{"formula": "a-InGaZnO (In:Ga:Zn = 1:1:4)", "case": "Zn atom (bonded to 4 O; 3.76 Å from the defect) at interstitial H (charge -1; as a hydroxyl; nearest metals Zn at 2.3 Å, Zn at 2.5 Å, Zn at 2.5 Å, Zn at 2.6 Å and Ga at 2.9 Å)", "xc": "r²SCAN", "remark": "not checked against measurements; a learned potential made the glass; it may ionize in a larger cell; metals trap two of the electrons, and in HSE06 such forms are almost never as stable as charge +1; includes a lasting rearrangement of the glass; without the cell's charged background, about 0.2 eV higher per unit of positive charge; with the core hole its sign may differ", "initial-state Zn 1s core-level binding energy shift relative to the Zn average in the defect-free film [eV]": -0.14, "defect-induced initial-state shift in the Zn 1s binding energy of the same atom [eV]": -0.12}
{"formula": "a-InGaZnO (In:Ga:Zn = 1:3:6)", "case": "Zn atom (bonded to 4 O; 2.95 Å from the defect) at interstitial H (charge -1; as H on metal; nearest metals Zn at 1.6 Å, Zn at 1.7 Å, Zn at 2.9 Å, Zn at 3.1 Å and Zn at 3.2 Å)", "xc": "r²SCAN", "remark": "not checked against measurements; a learned potential made the glass; usually not the lowest form at this charge; includes a lasting rearrangement of the glass; without the cell's charged background, about 0.2 eV higher per unit of positive charge; with the core hole its sign may differ", "initial-state Zn 1s core-level binding energy shift relative to the Zn average in the defect-free film [eV]": 0.00, "defect-induced initial-state shift in the Zn 1s binding energy of the same atom [eV]": 0.08}
{"formula": "gallium zinc oxide (amorphous, 1 Ga per 5 Zn)", "case": "Zn atom (with a share of the trapped electrons; neighbours O at 1.96, 1.98 and 2.23 Å; nearest metal Zn at 2.42 Å; 2.22 Å from the defect) at interstitial H (charge -1; as a hydroxyl; nearest metals Zn at 2.2 Å, Zn at 2.3 Å, Zn at 2.3 Å, Zn at 2.4 Å and Zn at 2.5 Å)", "xc": "r²SCAN", "remark": "not checked against measurements; a learned potential made the glass; it may ionize in a larger cell; metals trap two of the electrons, and in HSE06 such forms are almost never as stable as charge +1; without the cell's charged background, about 0.2 eV higher per unit of positive charge; with the core hole its sign may differ", "initial-state Zn 1s core-level binding energy shift relative to the Zn average in the defect-free film [eV]": 0.78, "defect-induced initial-state shift in the Zn 1s binding energy of the same atom [eV]": 0.81}